Computed values

compound & symmetry & method & result \\
\hline
mercury ruthenium fluoride (HgRuF6) & P-1 & DFT (r2SCAN) & avg. spin mag. moment per Ru (own + induced) 2 μ_B \\
intermetallic Ti6PtZn & Pm-3 & DFT (r2SCAN) & avg. spin mag. moment per Ti (own + induced) 0.50 μ_B \\
Ni4Fe4PdS8 & F-43m & DFT (r2SCAN) & avg. spin mag. moment per Fe (own + induced) 3.4 μ_B \\
Gd3BiSn4O14 & R-3m & DFT (r2SCAN) & avg. spin mag. moment per Gd (own + induced) 7 μ_B \\